[r²SCAN] chromium palladium oxide (CrPd₂O₆), sheet: maximum site-projected spin moment = 1.923 μB